| Crystal | System | Theory | Remark | Computed lattice-strain component of ΔEg upon doping [eV] |
|---|---|---|---|---|
| heavily germanium-doped GaSb (F-43m, 1.1×10²¹ dopant atoms/cm³ on 6.25% of the gallium sites) | periodic dopants (q = 0), undoped r2SCAN+rVV10 cell | r2SCAN | not checked against measurements; rough, as the carriers share unlike valleys | -0.067 |